Computed values

1. Mg2RhSi2 in C2/m: r2SCAN dip position in the reflection spectrum 550 nm, R at the reflectance dip 44 %
2. tetragonal NiV2B2 in P4/mbm: r2SCAN dip position in the reflection spectrum 460 nm, R at the reflectance dip 49 %
3. rhombohedral Al3Pd4Ti in R-3m: r2SCAN dip position in the reflection spectrum 400 nm, R at the reflectance dip 35 %
4. tetragonal Sn2GaAu3 in I4/mmm: r2SCAN dip position in the reflection spectrum 670 nm, R at the reflectance dip 79 %
5. tetragonal RhPd2Sb in P4/mmm: r2SCAN dip position in the reflection spectrum 560 nm, R at the reflectance dip 60 %
6. NbAu3 in P4/mmm: r2SCAN dip position in the reflection spectrum 460 nm, R at the reflectance dip 41 %
7. SrCaCu2Zn2 in P-3m1: r2SCAN dip position in the reflection spectrum 520 nm, R at the reflectance dip 67 %
8. tetragonal ZnAg2Ba4 in I4/mmm: r2SCAN dip position in the reflection spectrum 610 nm, R at the reflectance dip 31 %
9. tetragonal AlPtIrTi in I-4m2: r2SCAN dip position in the reflection spectrum 690 nm, R at the reflectance dip 49 %
10. tetragonal MnCuS2 in P-4m2: r2SCAN dip position in the reflection spectrum 700 nm, R at the reflectance dip 2 %
11. tetragonal RuNi3Ti8 in P4/mmm: r2SCAN dip position in the reflection spectrum 420 nm, R at the reflectance dip 50 %
12. orthorhombic Ga10NiSr3 in Pmmm: r2SCAN dip position in the reflection spectrum 480 nm, R at the reflectance dip 50 %
13. tetragonal AuCuZr4 in P4/mmm: r2SCAN dip position in the reflection spectrum 600 nm, R at the reflectance dip 55 %
14. Y2Ir3CuAl4 in P-4m2: r2SCAN dip position in the reflection spectrum 510 nm, R at the reflectance dip 49 %
15. rhombohedral Au3Pd3Te8 in R-3m: r2SCAN+rVV10 dip position in the reflection spectrum 620 nm, R at the reflectance dip 48 %
16. Ca4Cu3Ag in Pmm2: r2SCAN dip position in the reflection spectrum 660 nm, R at the reflectance dip 64 %
17. orthorhombic Pd2Ni2La3Ge4 in Immm: r2SCAN dip position in the reflection spectrum 590 nm, R at the reflectance dip 37 %
18. tetragonal GaLaSi in I41md: r2SCAN dip position in the reflection spectrum 480 nm, R at the reflectance dip 42 %
19. orthorhombic Rh2NiCr in Pmmm: r2SCAN dip position in the reflection spectrum 430 nm, R at the reflectance dip 63 %
20. orthorhombic AlGa2Ca in Cmcm: r2SCAN dip position in the reflection spectrum 600 nm, R at the reflectance dip 56 %
21. tetragonal RuScLaGe2 in I-4m2: r2SCAN dip position in the reflection spectrum 440 nm, R at the reflectance dip 45 %
22. trigonal AlGa2Ag in P3m1: r2SCAN dip position in the reflection spectrum 480 nm, R at the reflectance dip 81 %
23. hexagonal Ga3Co2Hf in P6/mmm: r2SCAN dip position in the reflection spectrum 470 nm, R at the reflectance dip 40 %
24. tetragonal Sn4GaCu3Sr2 in P-4m2: r2SCAN dip position in the reflection spectrum 480 nm, R at the reflectance dip 49 %